Simulation summary

According to r²SCAN, orthorhombic ordered ZnSnSb0.5P1.5 (P222_1) has a r2SCAN high-frequency relative permittivity of 12.84.
According to r²SCAN, NaAlF4 (Cmcm) has a r2SCAN high-frequency relative permittivity of 1.83.
At the r²SCAN level, orthorhombic CdAlSbTe (Pca2_1) shows a r2SCAN high-frequency relative permittivity of 8.71.
At the r²SCAN level, monoclinic VO(AsO4) (Cc) shows a r2SCAN high-frequency relative permittivity of 4.34.
At the r²SCAN level, YAM (Y4Al2O9) shows a r2SCAN high-frequency relative permittivity of 3.43.
According to r²SCAN, orthorhombic BiZn2VO6 (Pnma) has a r2SCAN high-frequency relative permittivity of 4.52.
According to r²SCAN, cubic Ca12Be17O29 (F-43m) has a r2SCAN high-frequency relative permittivity of 2.77.
At the r²SCAN level, rhombohedral ZnAlAsSe (R3m) shows a r2SCAN high-frequency relative permittivity of 7.30.
According to r²SCAN, In4SbP3 (P-43m) has a r2SCAN high-frequency relative permittivity of 11.55.
At the r²SCAN level, double perovskite Ba2ScSbO6 shows a r2SCAN high-frequency relative permittivity of 4.20.
According to r²SCAN, Ag2CdGeS4 (Pmn21) has a r2SCAN high-frequency relative permittivity of 6.29.
According to r²SCAN, CaBeO2 (I-42d) has a r2SCAN high-frequency relative permittivity of 3.41.
At the r²SCAN level, orthorhombic Sc2S3 (Fddd) shows a r2SCAN high-frequency relative permittivity of 7.08.
According to r²SCAN, chalcopyrite AgAlTe2 has a r2SCAN high-frequency relative permittivity of 7.57.
According to r²SCAN, BaCu2O2 (I41/amd) has a r2SCAN high-frequency relative permittivity of 5.60.
At the r²SCAN level, CsAsTe2 (P21/c) shows a r2SCAN high-frequency relative permittivity of 9.06.
At the r²SCAN level, tetragonal AgIn3P2Te2 (P-4m2) shows a r2SCAN high-frequency relative permittivity of 10.55.
At the r²SCAN level, tetragonal Ca4ZnO5 (I4) shows a r2SCAN high-frequency relative permittivity of 3.78.
According to r²SCAN, rhombohedral CaGeTe2 (R-3m) has a r2SCAN high-frequency relative permittivity of 12.05.
According to r²SCAN, orthorhombic K4ZnBi2 (C222_1) has a r2SCAN high-frequency relative permittivity of 6.43.
According to r²SCAN, trigonal Mg3Nb6O11 (P-3m1) has a r2SCAN high-frequency relative permittivity of 6.83.
According to r²SCAN, rhombohedral LiSmSe2 (R-3m) has a r2SCAN high-frequency relative permittivity of 6.22.
According to r²SCAN, dimorphite (As4S3) has a r2SCAN high-frequency relative permittivity of 5.57.
According to r²SCAN, orthorhombic LiCN (Pnma) has a r2SCAN high-frequency relative permittivity of 1.95.
According to r²SCAN, monoclinic Ca2ScTaO6 (P2_1/c) has a r2SCAN high-frequency relative permittivity of 4.30.
According to r²SCAN, Zn3Al2Te6 (R3) has a r2SCAN high-frequency relative permittivity of 7.29.
According to r²SCAN, rhombohedral ScSbTe3 (R3m) has a r2SCAN high-frequency relative permittivity of 17.87.
At the r²SCAN level, rhombohedral Lu2(CN2)3 (R-3c) shows a r2SCAN high-frequency relative permittivity of 3.58.
At the r²SCAN level, monoclinic NdBr2Cl (Pm) shows a r2SCAN high-frequency relative permittivity of 4.09.
At the r²SCAN level, tetragonal ZnBeO2 (I-42d) shows a r2SCAN high-frequency relative permittivity of 3.57.
At the r²SCAN level, orthorhombic Cu2SiS3 (Cmc2_1) shows a r2SCAN high-frequency relative permittivity of 7.82.
According to r²SCAN, Ba2S3 (C2/c) has a r2SCAN high-frequency relative permittivity of 4.76.